HISS predicts that Au5Zn3 (P4/mmm) has a D(E) averaged from about 0.2 eV below to about 0.2 eV above EF of 0.180 states/eV per atom.

DFT-PBEsol predicts that tetragonal BaCuTe₂ (P4/nmm, tetragonal) has a lowest zone-center optical phonon frequency (negative if imaginary) of 29.76 cm-1.